Computed values

cyclo[C(CH$_2$CH$_3$)(O)CHCHCHCHCH]* on Mo(110) by rev-vdW-DF2 -> nearest-neighbour O_ads–Mo_surf distance 2.11 angstrom, nearest-neighbour C_ads–Mo_surf distance 2.20 angstrom, maximum C-C bond length within the adsorbate 1.53 angstrom, C-O bond length of the adsorbed species 1.50 angstrom